| formula | system | method | remark | total cross section for ionization by electron impact at 12 eV [Å²] | total cross section for ionization by electron impact at 15 eV [Å²] | total cross section for ionization by electron impact at 20 eV [Å²] | total cross section for ionization by electron impact at 30 eV [Å²] | total cross section for ionization by electron impact at 50 eV [Å²] | total cross section for ionization by electron impact at 70 eV [Å²] |
|---|---|---|---|---|---|---|---|---|---|
| gaseous GeMe2(OH)2 | name: dihydroxydimethylgermane | binary-encounter-Bethe (BEB) theory on G0W0 levels//ωB97X-D3(BJ) | not checked against measurements | 0.181 | 1.26 | 4.25 | 8.66 | 12.5 | 13.4 |
| gaseous SnMe2Cl2 | name: dichlorodimethyltin | binary-encounter-Bethe (BEB) theory on G0W0 levels//ωB97X-D3(BJ) | not checked against measurements | 0.328 | 2.40 | 6.69 | 12.3 | 16.5 | 17.0 |